DFT (r2SCAN) run on LuFe4B (P6/mmm) finished: magnetic moment = 1.40 μB/atom; vs measured: saturation moment per atom = 0.87 μB (CeCo4B type, 4.2 K)
DFT (r2SCAN) run on triclinic Tl2InTaS5 (P-1) finished: ΔH_f = -0.80 eV/atom
r2SCAN+rVV10 run on orthorhombic ZnNbF6 (Pnma) finished: ΔH_f = -3.02 eV/atom
r2SCAN+rVV10 run on monoclinic Sn3GeTe4 (Pm) finished: ΔH_f = -0.21 eV/atom
DFT (r2SCAN) run on Re2FePt (P-6m2) finished: D_calc = 18.34 g/cm^3, energy above the convex hull of competing phases = 324 meV/atom, cohesive energy of the solid = 6.28 eV/atom, D(E_F) = 0.66 per eV per atom
DFT (r2SCAN) run on tetragonal Cr2CoGa (P42/mmc) finished: maximum local magnetic moment = 2.73 Bohr magnetons, magnetisation μ_0M = 0.29 T, absolute DOS spin polarization at E_F = 7 %, FM stabilisation energy against the most favourable competing order = -219 meV per magnetic atom; vs measured: Cr2CoGa (phase not stated): saturation magnetisation = 0.0528 T (possibly incomplete atomic order)
DFT (r2SCAN) run on hexagonal TiNbMn4 (P63mc), no spin finished: ΔH_f = 0.08 eV/atom
DFT (r2SCAN) run on tetragonal Be4As2Te (P42/nmc) finished: modulus of rigidity = 55 GPa, elastic modulus = 132 GPa
DFT (r2SCAN) run on InVO4 (P3121) finished: magnetic moment = 0.00 μB/atom
r2SCAN+rVV10 run on Ag2CuSbO4 (P1) finished: D_calc = 7.36 g/cm^3, energy above the convex hull of competing phases = 49 meV/atom, cohesive energy of the solid = 3.98 eV/atom, D(E_F) = 0.16 per eV per atom
DFT (r2SCAN) run on Ba3Pb2(BO3)3Cl (C2221) finished: magnetic moment = 0.00 μB/atom
DFT (r2SCAN) run on monoclinic FePtTe3 (Pc) finished: compression modulus = 30 GPa
hybrid DFT (HSE06) run on BaCo2O3 (I41/amd) finished: calculated minimum direct energy gap = 3.08 eV
DFT (LDA) run on cubic CoGa2 (Fm-3m) finished: ΔH_f = -0.23 eV/atom
r2SCAN+rVV10 run on trigonal CrZr2AsSe4 (P3m1) finished: D_calc = 5.58 g/cm^3, energy above the convex hull of competing phases = 6 meV/atom, cohesive energy of the solid = 4.97 eV/atom, D(E_F) = 0.10 per eV per atom
r2SCAN+rVV10 run on Ti2Se5 (P21/m) finished: ΔH_f = -1.11 eV/atom
DFT (r2SCAN) run on monoclinic Sr4CoFeN4 (P21/m) (remark: the magnetic order is undecided) finished: maximum local magnetic moment = 2.29 Bohr magnetons, magnetisation μ_0M = 0.00 T
DFT (r2SCAN) run on rhombohedral CaAlSn5 (R-3m) finished: atomic volume = 31.3 Å^3/atom
hybrid DFT (HSE06) run on orthorhombic KNa2LiGe2Si2 (Pnma) finished: calculated minimum direct energy gap = 1.50 eV, calculated band gap including spin-orbit coupling = 1.50 eV
r2SCAN+rVV10 run on hexagonal LiBaBi (P63/mmc) finished: magnetic moment = 0.00 μB/atom
DFT (r2SCAN) run on orthorhombic NbCoB (Pmma) (remark: the magnetic order is undecided) finished: magnetic moment = 0.00 μB/atom
r2SCAN+U run on monoclinic Cu2NiWO5 (C2/m) (remark: the magnetic order is undecided) finished: maximum local magnetic moment = 1.67 Bohr magnetons, magnetisation μ_0M = 0.00 T, FM stabilisation energy against the most favourable competing order = 0.0 meV per magnetic atom
r2SCAN+rVV10 run on KTlBr4 (P212121) finished: modulus of rigidity = 7 GPa, elastic modulus = 17 GPa
r2SCAN+U run on trigonal Cu5V2O10 (P-3m1) finished: modulus of rigidity = 16 GPa, elastic modulus = 45 GPa
r2SCAN+U run on orthorhombic CuMgV2O6 (C2221) (remark: the magnetic order is undecided) finished: magnetic moment = 0.10 μB/atom
r2SCAN+rVV10 run on K2ReCl2F4 (P-1) finished: ΔH_f = -2.38 eV/atom
DFT (r2SCAN) run on orthorhombic LaNbO3 (Pnma) finished: D_calc = 6.89 g/cm^3, energy above the convex hull of competing phases = 171 meV/atom, cohesive energy of the solid = 6.84 eV/atom
DFT (r2SCAN) run on CaGeO4 (P1) finished: calculated minimum direct energy gap = 1.31 eV
DFT (r2SCAN) run on tetragonal TiO2 (P42/n) finished: modulus of rigidity = 21 GPa, elastic modulus = 55 GPa; vs measured: TiO2 (phase not stated): shear modulus = 111 GPa; TiO2 (rutile, P42/mnm): Young's modulus = 283 GPa (ceramic)
r2SCAN, harmonic run on tetragonal NbPO5 (P42/m) finished: lowest zone-center optical phonon frequency from r2SCAN (imaginary modes shown as negative) = 65 cm^-1, highest Γ-point phonon frequency without LO-TO splitting (r2SCAN) = 1192 cm^-1, lowest r2SCAN vibrational frequency among modes that double the unit cell (negative for an imaginary mode) = -68 cm^-1, r²SCAN minimum phonon frequency (negative if imaginary, otherwise set to 0) = -68 cm^-1, highest lattice vibrational frequency from the r2SCAN meta-GGA = 1192 cm^-1
DFT (r2SCAN) run on cubic CaFe4As12 (Im-3) finished: ΔH_f = -0.25 eV/atom
DFT (r2SCAN) run on rhombohedral Ti13Mn5Cu6O4 (R-3m) finished: compression modulus = 145 GPa